First-principles data

Calculations on OsGe2 [Cmce] with r2SCAN+rVV10 yield a shear modulus of 86 GPa and a Young's modulus of 220 GPa.